Computed values

Q: What does LDA give for MnS2 [P-3m1]?
A: The formation energy from the elements is -0.64 eV per atom.
In experiments on MnS2 (hauerite, Pa-3), the formation enthalpy is -223.8 kJ/mol (298 K).

Q: What does r2SCAN give for TaC (tantalum carbide) [P63/mmc, No. 194] (starting prototype: wurtzite)?
A: The formation energy from the elements is -0.58 eV per atom.
In the lab, TaC (Fm-3m) shows a formation enthalpy of -144.7 kJ/mol (298 K).

Task: estimate the HSE06 result for TaNb2MoC4 (tantalum niobium molybdenum carbide) [Cm, No. 8].
Answer: formation energy from the elements -0.51 eV per atom

Q: What does WC give for K2LiScBr6 (potassium lithium scandium bromide) [I4/m, No. 87]?
A: The formation energy from the elements is -1.85 eV per atom.

Q: What does PBEsol give for BaPbAs (barium lead arsenide) [P21/m, No. 11] (remark: doubtful: it relaxed to a cell whose proportions differ from the given one's by over 8%)?
A: The formation energy from the elements is -0.60 eV per atom.

Q: What does r2SCAN+rVV10 give for WZrSe3Te [P-3m1, No. 164]?
A: The formation energy from the elements is -0.82 eV per atom.

Q: What does RPA@r2SCAN give for NiGe [I4/mmm]?
A: The formation energy from the elements is -0.11 eV per atom.

Q: What does r2SCAN+D4 give for In6AlPSb6 [Imm2, No. 44] (remark: doubtful: it includes the strain energy of another functional's geometry)?
A: The formation energy from the elements is -0.23 eV per atom.

Task: estimate the r2SCAN result for WTi2S2Te4 [P3m1, No. 156] (remark: doubtful: it includes the strain energy of another functional's geometry).
Answer: formation energy from the elements -0.59 eV per atom

Task: estimate the r2SCAN+D3(BJ) result for CsGeBiI6 [P312, No. 149] (remark: doubtful: it includes the strain energy of another functional's geometry).
Answer: formation energy from the elements -0.96 eV per atom

Q: What does PBEsol give for Ti2MoCo6Al3 intermetallic [P4/mmm, No. 123]?
A: The formation energy from the elements is -0.45 eV per atom.

Q: What does SCAN give for Na4SrCS [P-6m2, No. 187] (remark: doubtful: it includes the strain energy of another functional's geometry)?
A: The formation energy from the elements is -0.01 eV per atom.

Task: estimate the AM05 result for Li8Ag intermetallic [I4/mmm, No. 139].
Answer: formation energy from the elements -0.04 eV per atom

Q: What does r2SCAN give for GaAl3SbPAs2 [Imm2, No. 44] (Imm2 atomic arrangement with 50% mixed pairs)?
A: The formation energy from the elements is -0.48 eV per atom.

Q: What does MS-PBEl give for PtNiAl2 intermetallic [Fm-3m, No. 225]?
A: The formation energy from the elements is -0.89 eV per atom.

Task: estimate the HSE06 result for MgScAlTe4 [I-4].
Answer: formation energy from the elements -0.90 eV per atom